[r²SCAN+SOC] CuGa₄Ir₃Sr₂ (P-4m2, tetragonal) (remark: doubtful: it includes the strain energy of another functional's geometry): formation energy per atom = -0.53 eV per atom
[r²SCAN+SOC] Bi₆LaY₅ (C2/m, monoclinic) (remark: doubtful: it includes the strain energy of another functional's geometry): formation energy per atom = -1.15 eV per atom
[PET-OMat-S (machine-learned potential)] GeNiZr (Pnma, orthorhombic): formation energy per atom = -0.79 eV per atom
[MACE-MPA-0 (machine-learned potential)] Cd₂SSeTeZn (Cm, monoclinic): formation energy per atom = -0.54 eV per atom
[DFT (PBEsol)] Ga₂OY₄ (I4/mmm, tetragonal): formation energy per atom = -1.24 eV per atom
[DFT (PBEsol)] Se₃Y₂ (R-3c, rhombohedral): formation energy per atom = -1.86 eV per atom
[r²SCAN+rVV10] SeTe₃TiZr (Pm, monoclinic): formation energy per atom = -1.05 eV per atom
[MACE-MPA-0 (machine-learned potential)] RhNi4 (I4/m): formation energy per atom = 0.01 eV per atom
[r2SCAN meta-GGA] PdSrTe (I4₁md, tetragonal): formation energy per atom = -1.27 eV per atom
[DFT (PBEsol)] Au₂Hg₃Y₂ (C2/m, monoclinic): formation energy per atom = -0.59 eV per atom
[rev-vdW-DF2] Ga2S5 (C2/m): formation energy per atom = -0.47 eV per atom
[rev-vdW-DF2] F₄Fe₃MnSe₄ (P3m1, trigonal): formation energy per atom = -0.98 eV per atom